Simulation summary

The reaction BuSH → SBu* + H* (by S-H scission; BuSH = butanethiol) on bare NiAl(110) slab (cell footprint 0.92 nm²) was studied in r²SCAN+rVV10 (remark: an unconfirmed saddle), where its Bader charge of the reacting Ni atom at the transition state equals -1.44 e, its Bader charge of the reacting Al atom at the transition state equals 1.75 e, its Bader charge of the reacting S atom at the transition state equals -0.34 e and its Bader charge of the reacting H atom at the transition state equals 0.02 e.